Calculated properties

At the hybrid DFT (HSE06) level, scheelite-type barium molybdate(VI) shows a calculated energy gap of 5.59 eV. As measured, it has an optical gap of 4.47 eV (scheelite, powder, ball-milled 30 min at 850 rpm, crystallite size 27 nm, UV-Vis absorption).

At the hybrid DFT (HSE06) level, Ca2YCu3 (space group P4/mmm, no. 123) shows an electronic DOS in a window of about ±0.2 eV centered on the Fermi energy of 0.596 states/eV per atom.

According to DFT (r2SCAN), MgZnSSe (space group Cc, no. 9) has a ΔHf of -1.23 eV atom⁻¹.

According to hybrid DFT (HSE06), BeCd4Se5 (space group R3m) has a calculated minimum vertical band gap of 1.724 eV.

At the DFT (r2SCAN) level, CsAsSTe (space group R3m, no. 160) shows a volumetric mass density of 4.960 g/cm^3, an average nearest-neighbor distance ⟨dNN⟩ of 2.919 angstrom, a unit cell dimension a of 4.104 angstrom, a lattice parameter c of 25.31 angstrom and a mean distance between the arsenic site and the 6 closest atoms of 2.794 angstrom.

At the DFT-PBEsol level, Al6P5As (space group P-4m2, no. 115) shows a V/N of 20.8 Å3/atom.

According to SCAN, MnAl5 (space group P-62m, no. 189) (+1% biaxial strain in the (0001) plane) has a calculated energy gap of 0.00 eV.

At the hybrid DFT (HSE06) level, epsilon-tantalum(III) nitride (space group P-62m, no. 189) (-1.6% biaxial strain in the (0001) plane) shows a calculated energy gap of 0.00 eV. Measurements on unstrained TaN (ε, hexagonal, P-62m) find a band gap of 0 eV (a metal, no gap).

According to B3LYP, SnCd4Se5 (space group I-4, no. 82) (+3% biaxial strain in the (001) plane, other dimensions held) has a calculated energy gap of 2.15 eV.

According to PET-OMat-S+D3(BJ) (machine-learned potential), OsAsSb (space group Pmn21) has a V/N of 19.1 Å3/atom.

At the DFT-PBEsol level, AgRbK2OI2 (space group I4mm, no. 107) shows an electron band mass of 0.37 m_0.

According to DFT (LDA), MgGeSe3 (space group R-3) has a V/N of 21.9 Å3/atom.